Simulation summary

K2PbS2 (P21/c); r²SCAN+rVV10; Pb–S nearest-neighbor distance: 2.66 Å; K–S nearest-neighbor distance: 3.13 Å
CaAgAuZn2 (Imm2); r2SCAN; Au–Zn nearest-neighbor distance: 2.52 Å; Ag–Zn nearest-neighbor distance: 2.56 Å; d_NN(Zn–Zn): 2.64 Å; Ca–Au nearest-neighbor distance: 3.11 Å
TiCo6Zn5 (P2/m); r2SCAN; Co–Zn nearest-neighbor distance: 2.46 Å; Ti–Co nearest-neighbor distance: 2.54 Å
K3Hg3(SO3)2Br5 (Pnma); r2SCAN; S–O nearest-neighbor distance: 1.46 Å; Hg–S nearest-neighbor distance: 2.42 Å; Hg–Br nearest-neighbor distance: 2.48 Å; K–O nearest-neighbor distance: 2.60 Å
Cs3RbOs2O8 (P-3m1); r2SCAN; Os–O nearest-neighbor distance: 1.77 Å; Rb–O nearest-neighbor distance: 2.78 Å; Cs–O nearest-neighbor distance: 2.88 Å
ZrMnPt6 (P4/mmm); r2SCAN; Mn–Pt nearest-neighbor distance: 2.78 Å; d_NN(Pt–Pt): 2.78 Å; Zr–Pt nearest-neighbor distance: 2.81 Å
PtAu2 (R-3m); r2SCAN; d_NN(Au–Au): 2.84 Å; d_NN(Pt–Pt): 2.84 Å
AgPbInF6 (P42nm); r2SCAN; In–F nearest-neighbor distance: 2.09 Å; Ag–F nearest-neighbor distance: 2.39 Å; Pb–F nearest-neighbor distance: 2.41 Å
LiPuSnCl6 (P-31c); r²SCAN+rVV10; Li–Cl nearest-neighbor distance: 2.56 Å; Pu–Cl nearest-neighbor distance: 2.72 Å; Sn–Cl nearest-neighbor distance: 2.84 Å
Ba2MgBr6 (P21/c); r²SCAN+rVV10; Mg–Br nearest-neighbor distance: 2.63 Å; Ba–Br nearest-neighbor distance: 3.24 Å
La3CeO4Se3 (Amm2); r2SCAN; La–O nearest-neighbor distance: 2.35 Å; Ce–O nearest-neighbor distance: 2.36 Å; d_NN(Se–Se): 2.49 Å
MoRuZn (I4mm); r2SCAN; Mo–Ru nearest-neighbor distance: 2.58 Å; Ru–Zn nearest-neighbor distance: 2.65 Å